Calculated properties

[r2SCAN meta-GGA] Ca8Gd15AgO32 (space group No. 12): formation energy per atom = -3.33 eV/atom
[r²SCAN+rVV10] Mg2SiSe4 (space group No. 62): formation energy per atom = -1.08 eV/atom
[r2SCAN meta-GGA] Ir3BeGa2 (space group No. 99): formation energy per atom = -0.51 eV/atom
[r²SCAN+rVV10] AuIn5Se8 (space group No. 111): formation energy per atom = -0.58 eV/atom
[r2SCAN meta-GGA] LaIr2Ga3 (space group P6/mmm): formation energy per atom = -0.63 eV/atom
[r2SCAN meta-GGA] RePd2 (space group No. 164): formation energy per atom = 0.07 eV/atom
[r²SCAN+U] Bi2NiO6 (space group P42/mnm): formation energy per atom = -1.06 eV/atom
[r2SCAN meta-GGA] Hf8Ge3Si5O32 (space group P-4): formation energy per atom = -3.17 eV/atom
[r2SCAN meta-GGA] Hf3Au2N2 (space group No. 156): formation energy per atom = -1.10 eV/atom
[r2SCAN meta-GGA] Gd2Pd2O7 (space group P21): formation energy per atom = -1.96 eV/atom
[HSE06+D3] CsKLiCuTe2 (space group P-4m2): formation energy per atom = -0.97 eV/atom
[r2SCAN meta-GGA] RbTlF4 (space group No. 57): formation energy per atom = -2.40 eV/atom
[r²SCAN+rVV10] Cd2Zn3I8 (space group No. 11): formation energy per atom = -0.60 eV/atom
[r²SCAN+rVV10] InSb2Se3S3 (space group No. 162): formation energy per atom = -0.30 eV/atom
[r²SCAN+rVV10] SrAl2Si4S12 (space group P4/mcc): formation energy per atom = -1.07 eV/atom
[r2SCAN meta-GGA] TiRe4N3 (space group P-6m2): formation energy per atom = -0.51 eV/atom